First-principles data

Task: estimate the r²SCAN result for an In atom (neighbours O at 2.06, 2.08 and 2.08 Å; nearest metal In at 3.27 Å; 2.82 Å from the defect) with the most spin in its sphere at an O vacancy holding one H (charge 0; as H on metal; the missing O was bonded to 1 Ga and 2 Zn; nearest metals Ga at 1.9 Å, Zn at 2.0 Å, Zn at 2.3 Å, In at 2.8 Å and Zn at 3.5 Å) in amorphous In-Ga-Zn oxide (In:Ga:Zn = 1:1:4) (remark: not checked against measurements; a learned potential made the glass; it may ionize in a larger cell; this method's Ga and In couplings were 30 to 70% too small in two measured radicals; the isotropic part lacks core polarization; this form is never the stable one in HSE06).
Answer: a_iso(¹¹⁵In) 4731 MHz, smallest-magnitude eigenvalue of the In-115 hyperfine matrix 4642 MHz, second-strongest principal hyperfine coupling to the indium-115 nucleus 4645 MHz and ¹¹⁵In HFCC (largest-magnitude principal component) 4907 MHz

Task: estimate the LAK on r2SCAN geometries result for the metal with the most spin at an O vacancy holding one H (charge 0; with one electron trapped on metals) in amorphous InGaZnO4 (cooled at 3 K/ps) (remark: not checked against measurements; a learned potential made the glass; the isotropic part lacks core polarization; such forms are almost never the stable ones; most sites may ionize in a larger cell; some sites aren't minima in HSE06).
Answer: mean ¹¹⁵In Fermi-contact coupling over 6 sites that are In 3068 MHz, ¹¹⁵In isotropic hyperfine parameter a_iso (lower end of the range over 6 sites where that metal is In) 1059 MHz, ¹¹⁵In isotropic hyperfine parameter a_iso (upper end of the range over 6 sites where that metal is In) 7766 MHz and scatter (1σ) of the isotropic ¹¹⁵In hyperfine coupling over 6 sites where that is In 2445 MHz

Q: What does r²SCAN give for an In atom (neighbours O at 2.09, 2.10, 2.12, 2.17 and 2.24 Å; nearest metal Zn at 3.07 Å; 3.22 Å from the defect) at an O vacancy with one H 2.8 Å away (charge 0; as H on metal; the missing O was bonded to 2 In, 1 Ga and 1 Zn; the metals nearest to the vacant site are In at 1.2 Å, Zn at 1.9 Å, Ga at 2.5 Å, In at 3.2 Å and Zn at 3.4 Å) in amorphous In-Ga-Zn oxide (In:Ga:Zn = 1:3:6) (remark: not checked against measurements; a learned potential made the glass; it may ionize in a larger cell; this method's Ga and In couplings were 30 to 70% too small in two measured radicals; the isotropic part lacks core polarization; this form is never the stable one in HSE06)?
A: The a_iso(¹¹⁵In) is 80.0 MHz, the smallest-magnitude eigenvalue of the In-115 hyperfine matrix is 79.0 MHz, the second-strongest principal hyperfine coupling to the indium-115 nucleus is 79.7 MHz and the ¹¹⁵In HFCC (largest-magnitude principal component) is 81.4 MHz.

Q: What does r²SCAN give for an In atom (neighbours O at 2.09, 2.09 and 2.18 Å; H at 2.00 Å; nearest metal In at 2.98 Å; 1.88 Å from the defect) with the most spin in its sphere at an O vacancy holding one H (charge 0; as H on metal; the missing O was bonded to 4 In; nearest metals In at 1.9 Å, In at 2.0 Å, In at 2.5 Å, In at 2.9 Å and In at 4.1 Å) in amorphous InGaZnO_x (In/Ga/Zn molar ratio 10/1/1) (remark: not checked against measurements; a learned potential made the glass; it may ionize in a larger cell; this method's Ga and In couplings were 30 to 70% too small in two measured radicals; the isotropic part lacks core polarization; this form is never the stable one in HSE06)?
A: The a_iso(¹¹⁵In) is 1779 MHz, the smallest-magnitude eigenvalue of the In-115 hyperfine matrix is 1706 MHz, the second-strongest principal hyperfine coupling to the indium-115 nucleus is 1717 MHz and the ¹¹⁵In HFCC (largest-magnitude principal component) is 1916 MHz.

Task: estimate the r²SCAN result for an In atom (neighbours O at 2.07, 2.08, 2.15, 2.20 and 2.21 Å; nearest metal Zn at 2.97 Å; 7.35 Å from the defect) at an O vacancy holding one H (charge 0; as H on metal; the missing O was bonded to 2 Ga and 1 Zn; nearest metals Ga at 1.7 Å, Zn at 1.9 Å, Ga at 2.3 Å, Zn at 3.0 Å and In at 3.4 Å) in amorphous InGaZnO_x (In/Ga/Zn molar ratio 2/1/2) (remark: not checked against measurements; a learned potential made the glass; it may ionize in a larger cell; this method's Ga and In couplings were 30 to 70% too small in two measured radicals; the isotropic part lacks core polarization; this form is never the stable one in HSE06).
Answer: a_iso(¹¹⁵In) 91.7 MHz, smallest-magnitude eigenvalue of the In-115 hyperfine matrix 91.3 MHz, second-strongest principal hyperfine coupling to the indium-115 nucleus 91.6 MHz and ¹¹⁵In HFCC (largest-magnitude principal component) 92.3 MHz